Q: What does PET-OMat-S (machine-learned potential) give for tetragonal W$_{2}$PtGa$_{5}$ in P4/mmm?
A: The lowest optical phonon at the zone centre (negative if imaginary) is -69.19 cm⁻¹.